First-principles data

Sc2HfRh2 (P-3m1) by PBEsol → energy of formation -0.70 eV/atom
Au3Si (P6_3/mmc) by MACE-MPA-0 (machine-learned potential) → energy of formation 0.16 eV/atom
As5GaIn4 (I-4) by LDA (remark: doubtful: it includes the strain energy of another functional's geometry) → energy of formation -0.22 eV/atom
AlCu2GaS2Se2 (P1) by LDA → energy of formation -0.68 eV/atom
AuCuRb2S2 (C2/m) by PET-OMAD-S (machine-learned potential) → energy of formation -0.73 eV/atom
GeSc2Te (P6_3/mmc) by PBEsol → energy of formation -1.10 eV/atom
GaIn3P4 (Pmm2) by PET-MAD-S 1.6 (machine-learned potential) → energy of formation -0.40 eV/atom
InPS3Se (P1) by N12 → energy of formation -0.31 eV/atom
AuNaTe (F-43m) by PBEsol → energy of formation -0.34 eV/atom
V3Ta2NbC6 (P-3m1) by HSE06 (remark: doubtful: it includes the strain energy of another functional's geometry) → energy of formation -0.60 eV/atom
Ag2SiTe4Zn (I-4) by PET-OMat-S (machine-learned potential) → energy of formation -0.20 eV/atom
Ag2Se3TeY2 (Cm) by PET-MAD-S 1.6 (machine-learned potential) → energy of formation -1.36 eV/atom